r2SCAN gives the YGe3(131) surface in #63 (remark: on (131), next to Ge and Y) a barrier to splitting adsorbed H2 in r2SCAN of 0.64 eV, a barrier to splitting gaseous H2 in r2SCAN of 0.43 eV, an energy of H2's fragments side by side in r2SCAN of 0.02 eV and a transition-state energy for splitting H2 in r2SCAN of 0.43 eV.
r2SCAN predicts that the CaSc2Au3(103) surface in #123 has a surface energy of 1.1 J/m².
r2SCAN gives BaBiO(BO3) in #62 a bulk modulus of 54 GPa.
r2SCAN predicts that ZrNiSi2 in Pbam has a density of 5.95 g/cm³, an energy above competing phases of 62 meV/atom, a cohesive energy of 5.64 eV/atom and a states at Fermi level of 0.47 per eV per atom.
r2SCAN gives dizirconium silicide in #189 a shear modulus of 75 GPa and a Young's modulus of 189 GPa.
HSE06 predicts that AuIn24As7Se24 in #1 has a calculated band gap of 1.0 eV.
r2SCAN predicts that Ho2CoAl8 in #123 has a density of 5.21 g/cm³, an energy above competing phases of 5 meV/atom and a states at Fermi level of 0.28 per eV per atom.
r2SCAN predicts that Zr5BN4 in R-3m has a shear modulus of 151 GPa and a Young's modulus of 374 GPa.
HSE06 gives Zn2GaO2N in Cmc21 a calculated band gap of 2.6 eV.
r2SCAN predicts that Cu2MgSnSe4 in I-4 has a volume of 24 Å³ per atom.
r2SCAN+rVV10 gives the CuCdAlTe3(010) surface in #8 an ionization potential of 5.1 eV.
HSE06 gives pyrochlore Mn2In2O7 a calculated band gap of 2.7 eV.